Calculated properties

1. CaCoSi (P4/nmm), Mn substituting for Co, 1 in 8: WC DOS within ~0.4 eV of EF 0.680 states/eV per atom